A tin–tungsten defect pair (Sn<sub>Hf</sub>–W<sub>Hf</sub>) in m-hafnium oxide (charge -1, spin 1/2, about C1 symmetry, nucleus: O with 3 Hf at 2.12 to 2.19 Å and 1 Sn at 2.33 Å, 5.57 Å from the atom with the most spin) was studied in DD-PBE0 on HSE06 geometries (remark: this charge is never the stable one; may be spin-contaminated), where its isotropic ¹⁷O hyperfine coupling a equals 94.6 MHz, its axial ¹⁷O hyperfine coupling b (A∥ = a + 2b) equals 10.8 MHz, its quadrupole coupling eQVzz/h of ¹⁷O equals -0.76 MHz and its net spin on the atom (in its Voronoi cell) equals -0.086 electrons.

Within GGA-PBEsol, an unsupported (110) film with a thickness of 1.84 nm, made of Ni (nickel) (Fm-3m) (15-atomic-layer film with current flowing along [001] at 300 K) (remark: not checked against measurements) is found to have a ballistic conductance per width of 31.8 G₀/nm, a ballistic conductance per cross-sectional area of 1.34 ×10¹⁵ S/m², a ratio to the bulk's ballistic conductance per area of 0.691, a ratio to the bulk's conductivity (at the same constant relaxation time) of 0.630 and a share of the ballistic conductance in the majority spin channel of 33 %.

an O vacancy holding one H in amorphous Sn-Zn oxide (Sn:Zn = 2:1) (mean over sites) was studied in HSE06 + transition-state theory with r²SCAN prefactors (remark: a learned potential made the glass; not checked against measurements), where its log10 of the lowest-barrier hop's rate per second (charge +1, H moves among the metals, at 100 °C) equals -13.0, its log10 of the lowest-barrier hop's rate per second (charge +1, H moves among the metals, at 250 °C) equals -5.7 and its log10 of the lowest-barrier hop's rate per second (charge +1, H moves among the metals, at 400 °C) equals -1.6.

The band of the O-H stretch of OH bonded to Ga and In (one mode per cell) at the reacting site before the step O-HfCl3* + H2O → O-HfCl2(OH)* + HCl (earlier: HfCl4 binds at O-H and loses Cl as HCl) on amorphous InGaZnO4 with 6.9 OH per nm² (1.2 nm² cell) was studied in rev-vdW-DF2 (remark: not checked against measurements; one small patch, and a learned potential made the glass; other bonds also changed, which the equation doesn't show), where its infrared intensity (per cell, field normal to the surface) equals 8.3 km/mol.

Within HSE06 ΔSCF, a Ge atom (bonded to 4 Ge at 2.43 to 2.46 Å; 2.8 Å from the defect's centre; 8.0 Å into the Ge from the interface) at interstitial H (charge -1; 7.8 Å into the Ge from the interface) in a stack of GeO<sub>2</sub>/Ge(001) interface (remark: atoms' shifts narrowly missed their lab check; one small model of the interface) is found to have a core-level Ge 2p binding-energy shift (relative to the same atom without the defect) of -0.39 eV.

Within rev-vdW-DF2 with HSE06 band edges, Co on Ga's site in Ga3AlP4 (P-43m) (an ordered alloy, with the pure elements as reservoirs) (remark: not checked against measurements) is found to have a formation energy with Fermi level in mid gap of 1.49 eV and a most stable charge with Fermi level in mid gap of -1 e.

The band of the Si-O stretch of O bonded to Si and Zr (one mode per cell) at the reacting site after the step O-SiMe3* + ZrCp(NMe2)3 → O-Zr(C5H5)(NMe2)2* + SiMe3(NMe2) (earlier: SiMe3(NMe2) binds at O-H and loses NMe2 as HNMe2) on hydroxylated (101) face of α-cristobalite SiO<sub>2</sub> with 4.9 OH nm⁻² present as single silanols (computational cell 1.6 nm² in area) was studied in rev-vdW-DF2 (remark: not checked against measurements; the product may have lower forms), where its infrared intensity (per cell, field normal to the surface) equals 290 km/mol.

Within r²SCAN ΔSCF on HSE06 geometries, an O atom (bonded to 3 Al at 1.78 to 1.89 Å; 3.2 Å from the defect's centre; 2.8 Å into the amorphous Al2O3 from the interface at the Si face (0001) of 4H-SiC) at an O vacancy (charge 0; 2.9 Å into the amorphous Al2O3 from the interface at the Si face (0001) of 4H-SiC) in a stack of Al2O3 on 4H-SiC(0001) (remark: atoms' shifts narrowly missed their lab check; one small model of the interface) is found to have a core-level O 1s binding-energy shift (relative to the mean line inside the amorphous Al2O3 without the defect) of -0.83 eV.